magnesium oxide, rhenium-for-magnesium substitution, charge +2, 3 unpaired electrons by PBEsol => direction-independent on-site spring constant k of rhenium 35.3 eV/Å²